Simulation summary

LAK on r²SCAN geometries predicts that an O atom (bonded to 3 Ga at 1.89 to 1.94 Å) in a-Ga₂O₃ (defect-free, melt-quenched sample 2) (remark: such values missed their lab check; a learned potential made the glass) has a C_Q(¹⁷O) of 5.31 MHz. HSE06 on r²SCAN geometries gives an O atom (neighbours Ga at 1.87 Å (which has 5 O), In at 2.06 Å (5 O), In at 2.22 Å (5 O); 2.8 Å from the defect) at an O vacancy holding two H (charge 0; as two H on metals; the missing O was bonded to 1 In and 2 Ga; nearest metals Ga at 1.6 Å, In at 2.2 Å, Ga at 2.5 Å, Zn at 2.9 Å and Ga at 3.6 Å) in a-InGaZnO₄ at a low density of 5.53 g/cm³ (remark: such values missed their lab check; a learned potential made the glass) a C_Q(¹⁷O) of 4.33 MHz and an asymmetry parameter of the nuclear quadrupole interaction of 0.57. r²SCAN gives an O atom (bonded to 2 In and 1 Ga at 1.89 to 2.09 Å) in amorphous 2:2:1 indium-gallium-zinc oxide (defect-free, melt-quenched sample 6) (remark: such values missed their lab check; a learned potential made the glass) a C_Q(¹⁷O) of 4.73 MHz and an asymmetry parameter of the nuclear quadrupole interaction of 0.29. LAK on r²SCAN geometries predicts that an O atom (bonded to 2 Ga and 1 Zn; 3.83 Å from the defect) at an O vacancy holding two H (charge 0; as two H on metals; the missing O was bonded to 2 In and 2 Zn; nearest metals Zn at 2.1 Å, Zn at 2.2 Å, In at 2.2 Å, In at 2.5 Å and Zn at 3.5 Å) in amorphous 1:1:2 indium-gallium-zinc oxide (remark: such values missed their lab check; a learned potential made the glass) has a C_Q(¹⁷O) of 5.62 MHz.